DFT results

| formula | space group | case | theory | electron affinity [eV] |
|---|---|---|---|---|
| KCl3 | P-1 | (001) surface, 7.6 Å film | HSEsol | 3.84 |